Simulation summary

With r2SCAN, we obtain for a substitutional boron impurity at the arsenic site (B_As) in zinc-blende GaAs (net charge -2 e) a diagonal element of the isotropic on-site force-constant matrix of B of 13.8 eV/Å².